Calculated properties

According to HSE06-D3(BJ)//r²SCAN+rVV10, the reaction Ga(CH3)2* + H* → GaCH3* + CH4(g) (elimination from an adsorbed fragment; the group's CH3 leaves with the other site's H, and its Ga atom bonds to that site) at neighbouring atoms of two dimers in one row (Si-Ga(CH3)2 and Si-H) on otherwise H-terminated Si(001)-(2×1) (lateral cell size 2.36 nm²) (remark: its k-points omit Γ, so the gap may be too wide) has a slab ε_LUMO referenced to the vacuum level (after the step, any evolved gas removed) of -3.11 eV.